1. Ba(N3)2 (space group P21/m): r2SCAN meta-GGA formation energy -0.23 eV per atom; vs observed: formation enthalpy = -22 kJ/mol
2. magnesium cadmium sulfide Mg2CdS3 (space group Fdd2), (010)-oriented surface: band alignment in G0W0 (on r²SCAN's bands) ionisation energy by G0W0 at the most stable face 7.87 eV, electron affinity by G0W0 3.57 eV
3. BaSi2O5 (space group Pnma), no spin: r2SCAN meta-GGA density 3.76 g/cm³, cohesive energy 6.37 eV/atom; vs observed: BaSi2O5 (Pnma): density = 3.73 g/cm³ (given as specific gravity)
4. (20-1)-oriented intermetallic Sr2PdIn3 surface (space group Cm): RPBE adsorption energy of C by RPBE 3.74 eV
5. (11-1)-oriented intermetallic La27Pt17Cu surface (space group P1): r2SCAN meta-GGA surface energy 0.82 J/m²
6. indium gallium oxide InGaO2 (space group Ima2): r2SCAN meta-GGA formation energy -1.54 eV per atom
7. Ag8Ge4OSe4S7 (space group P1): r²SCANh volume 22.7 Å³ per atom
8. BaCu4As2 (space group R-3m): r2SCAN meta-GGA density 7.20 g/cm³, energy above competing phases 45 meV/atom, cohesive energy 3.73 eV/atom, states at Fermi level 0.23 per eV per atom